Simulation summary

Compound & Symmetry & Case & Functional & Remark & Effective activation energy of W interstitial diffusion along the c axis at 300 °C (formation + migration) [eV] \\
\hline
Al$_{5}$W & No. 182 & 0.2 at.% excess W & r2SCAN + dilute-defect thermodynamics & this method missed its lab check on diffusion in compounds; a lower path may exist; may depend on the cell's size & 6.09 \\